Simulation summary

Task: estimate the r2SCAN+rVV10 result for Si2Cl6 adsorbed on the clean Al(111) surface (coverage 0.91 × 10¹⁴ cm⁻², molecular state) (remark: partly dissociated, with a bond stretched by over 18%; at best metastable, as a reacted form is lower in r2SCAN+rVV10).
Answer: work function change on adsorption 0.70 eV